Compound & Space group & Case & Theory & Remark & Result \\
\hline
amorphous InGaZnO4 (cooled at 270 K/ps) & - & Zn atom (bonded to 4 O; 1.85 Å from the defect) at an O vacancy (charge +2; the missing O was bonded to 1 In and 2 Zn; nearest metals Zn at 1.9 Å, Zn at 2.3 Å, In at 2.4 Å, Zn at 3.3 Å and In at 3.3 Å) & LAK on r²SCAN geometries & such values missed their lab check; a learned potential made the glass & C_Q (e²qQ/h) of ⁶⁷Zn 34.6 MHz \\
freestanding (110)-oriented tetragonal Hf$_{0.5}$Zr$_{0.5}$O$_2$ (P42/nmc) thin film with a thickness of 6 cation layers & - & indexed on a 3.6 × 3.6 × 5.2 Å cell, Hf and Zr in alternate planes, 1×2 cell, bare, held to its symmetry & HSE06 on r²SCAN+rVV10 geometries & this method missed its lab check; keeps its phase only while its symmetry is held; the k-mesh can miss a band edge & E$_{vac}$ − E$_{VBM}$(bulk) averaged over both surfaces 9.23 eV \\
Si(100)-(2×1), with one H on each dimer atom & - & N atom (in C4H13N2Si; bonded to 2 C and Si; one of 2 alike) of the adsorbed product of the step Si-H* + SiH(NMe2)3 → Si-SiH(NMe2)2* + HNMe2, coverage 0.85 per nm² & r²SCAN ΔSCF on r²SCAN+rVV10 geometries & its lab check passed, but had no case like this; the product may have lower forms & E$_B$(N 1s) (adsorbate-free surface E$_{vac}$ = 0, calibrated to one experimental line) 402.90 eV \\
gaseous GaH & - & name: gallium monohydride & PBE0-D3(BJ)//ωB97X-D3(BJ) & not checked against measurements & IE_ad 8.36 eV; vertical EA 0.18 eV \\
Cu(111) (clean surface) & - & reaction HfCp(NMe2)3 → C11H22HfN3* + H* (by C-H scission; HfCp(NMe2)3 = (cyclopentadienyl)tris(dimethylamido)hafnium) at a full inhibitor layer of benzenethiol (bound by PhSH → C6H5S* + ½ H2; 5.4 per nm²), less one molecule per cell,, 1.48 nm² cell, gas at 10 Pa & transition-state theory on r²SCAN+rVV10 & not checked against measurements; a higher saddle may lie on the way; a product has no bond to the surface, and might desorb; a surface atom is drawn up, over an unknown barrier; an unconfirmed saddle; with estimated vibrations & log10 of the site-normalized net reaction rate in s⁻¹ at 150 °C, with competing channels neglected -29.7; log10 of the site-normalized net reaction rate in s⁻¹ at 250 °C, with competing channels neglected -24.5; log10 of the site-normalized net reaction rate in s⁻¹ at 350 °C, with competing channels neglected -21.0 \\
CuAl$_2$ (copper dialuminide) & I4/mcm, no. 140 & freestanding 0.75-nm-thick (101)-oriented thin film, 12 atomic layers, both faces Al-terminated and cut 0.34 Å above the next Cu layer, 300 K, current along [1-1-1] & r2SCAN & not checked against measurements & width-normalized ballistic conductance 6.23 G₀/nm; ballistic conductance normalised to cross-sectional area 0.644 ×10¹⁵ S/m²; ballistic conductance per unit area relative to bulk 0.675; fraction of bulk conductivity at the same constant scattering time 0.493 \\
Co & P63/mmc & (1 1 -2 10) surface, unreconstructed, vicinal to (0001) & LDA on rescaled PBEsol geometries & not checked against measurements & surface energy 3.2 J m-2 \\
gas-phase dissociation YH(vinyl)2⁻ → YH(vinyl)⁻ + C2H3 & - & - & ωB97M-V//ωB97X-D3(BJ) & not checked against measurements & D(0 K) 3.29 eV \\
GaN (gallium nitride) & - & vacancy on the N sublattice next to a substitutional Sn impurity at the Ga site (V$_\text{N}$–Sn$_\text{Ga}$), charge +2, atom: Ga with 3 N at 1.89 to 1.90 Å, 2.1 Å from the defect & PBEsol ΔSCF on r²SCAN geometries & such values missed their lab check, which had only other elements & Ga 2p binding energy shift with respect to the pristine bulk 1.22 eV \\
dissociation of adsorbed SiI$_2$N(CH$_3$)$_2$ into SiIN(CH$_3$)$_2$* and I* on Si-terminated t-MoSi$_2$(112) (tetragonal) & - & - & optB88-vdW//rev-vdW-DF2 & not checked against measurements & reaction energy with each species adsorbed separately -0.28 eV \\
H-transfer step from adsorbed CHCOH to the Ru(10$\bar{1}$1) surface, CHCOH* → CCOH* + H* & - & - & optB88-vdW//rev-vdW-DF2 & not checked against measurements & reaction energy with each species adsorbed separately -0.04 eV \\
densified SiO$_2$ glass & - & one CO2 molecule & transition-state theory on PBE0-D3(BJ) on r²SCAN+rVV10 geometries & not checked against measurements; the glass is a bond-switching model; uncertain by an order of magnitude or more; a real film may be far more permeable; in some cells a lower path may be missing & log10 permeability in mol/(m s Pa) at 25 °C (dilute-gas limit, median of 5 cells) -54.5; log10 permeability in mol/(m s Pa) at 200 °C (dilute-gas limit, median of 5 cells) -40.3; log10 permeability in mol/(m s Pa) at 400 °C (dilute-gas limit, median of 5 cells) -33.1; log10 permeability in mol/(m s Pa) at 900 °C (dilute-gas limit, median of 5 cells) -25.7 \\
gaseous W(CO)(PH3) & - & name: carbonyl(phosphine)tungsten & PBE0-D3(BJ)//ωB97X-D3(BJ) & the singlet is spin-contaminated, so the true gap is probably about twice this & singlet energy relative to the triplet (without ZPE) 0.31 eV \\
a Si dangling bond (backed by three Si) near the interface of Si2N2O on Si(001) & - & 1.0 Å into the Si from interface 2, total charge 0, reaction: Si-H + HF → Si-F + H2 & r2SCAN & one path at one site in one model; the bonds that change differ from those named; not checked against measurements & reactant-state energy measured from the neutral passivated site and a gas-phase HF molecule at infinite separation 0.46 eV; saddle-point energy measured from the neutral passivated site and a gas-phase HF molecule at infinite separation 2.00 eV; product-state energy referenced to the isolated neutral passivated defect and gaseous HF -0.10 eV; ΔE$_{rxn}$ (separated reactants → separated products) -0.86 eV \\
TaC (tantalum carbide) & Fm$\bar{3}$m, no. 225 & substitutional Cu impurity at the C site (Cu$_\text{C}$), rich limits set by the pure elements or spontaneous vacancies, ignoring other compounds & optB86b-vdW on r²SCAN geometries & not checked against measurements & E$_{sol}$(Cu), Ta-rich, μ_Cu = E$_{bulk}$(Cu) 2.58 eV; E$_{sol}$(Cu), C-rich, μ_Cu = E$_{bulk}$(Cu) 3.17 eV \\
gas-phase reaction Zr(N(CH3)2)3Cp → Zr(N(CH3)2)3 + Cp & - & - & r²SCAN+rVV10//PBE0-D3(BJ) & not checked against measurements & reaction enthalpy Δ$_r$H at T = 298 K 386.8 kJ mol⁻¹ \\
gaseous SiF2ClBr & - & name: bromochlorodifluorosilane & ωB97M-V//ωB97X-D3(BJ) & - & RMS radius of the excess-electron orbital in the relaxed anion 2.1 Å \\
amorphous oxide of Ga and Zn in the atomic ratio 2:1 & - & Ga atom (bonded to 4 O; to 5 O without the defect; 2.32 Å from the defect) at an O vacancy holding one H (charge +1; as H on metal; the missing O was bonded to 3 Ga; nearest metals Ga at 1.8 Å, Ga at 2.0 Å, Ga at 2.3 Å, Zn at 3.2 Å and Ga at 3.3 Å) & LAK on r²SCAN geometries & such values missed their lab check; a learned potential made the glass & ⁷¹Ga C_Q -12.9 MHz \\
a shorted capacitor of polar (Pca21) ZrO2 (111) between N-ended WN(0001) electrodes & - & 6 cation planes thick, NiAs-type WN strained to fit the film, abrupt single-domain model, polarization counted from cubic fluorite, planes counted from the interface that the polarization points away from & r²SCAN+rVV10 & not checked against measurements; an electrode reconstructed & cation ⟨q$_{Bader}$⟩ in cation layer 1 2.67 e; cation ⟨q$_{Bader}$⟩ in cation layer 2 2.68 e; cation ⟨q$_{Bader}$⟩ in cation layer 3 2.69 e; cation ⟨q$_{Bader}$⟩ in cation layer 4 2.68 e; cation ⟨q$_{Bader}$⟩ in cation layer 5 2.69 e; cation ⟨q$_{Bader}$⟩ in cation layer 6 2.65 e \\
gas-phase dissociative electron attachment e⁻ + RhCp(CO)(CNMe) → Rh(CO)(CNMe) + Cp⁻ & - & CNMe: methyl isocyanide & r²SCAN-D4//ωB97X-D3(BJ) & not checked against measurements & thermodynamic threshold energy at 0 K 1.96 eV \\
wurtzite AlN & P63mc & interstitial Ni, charge +2, 2 unpaired electrons, no free-carrier scattering, 1e20 defects/cm³, averaged over directions & HSE06 (partly with r²SCAN force constants) + T-matrix and Boltzmann transport & the same calculation in r2SCAN missed its lab check on dopants that give free carriers; the defect's scattering is probably a little low; leaves out scattering by the defect's spin or reorientation & lattice contribution to the thermal conductivity at 200 K 228 W/m·K; lattice contribution to the thermal conductivity at 400 K 119 W/m·K; lattice contribution to the thermal conductivity at 600 K 84.1 W/m·K \\
gas-phase dissociative electron attachment e⁻ + CuCp(SMe2) → Cu(SMe2) + Cp⁻ & - & - & B2GP-PLYP-D3(BJ)//ωB97X-D3(BJ) & not checked against measurements & thermodynamic threshold energy at 0 K 1.73 eV \\
gaseous ZrCl(NMe2)2 & - & name: chlorobis(dimethylamido)zirconium & ωB97M-V without VV10//ωB97X-D3(BJ) & not checked against measurements & electronic contribution to the mean static polarizability 20.6 Å3 \\
Si$_3$Ge:Ga (P-4m2, [Ga] = 7.5×10²⁰ cm⁻³, 2.08% of Si sites) & - & ordered alloy, periodic array of neutral dopants, site beside 2 Si and 2 Ge, at the undoped r2SCAN lattice, a competing form, moved to the site beside 4 Si, site symmetry -42m & r2SCAN & not checked against measurements & energy relative to the preferred form with site symmetry mm2 0.12 eV; average Ga nearest-neighbor distance 2.385 Å; displacement of the Ga atom from its ideal lattice site 0.00 Å \\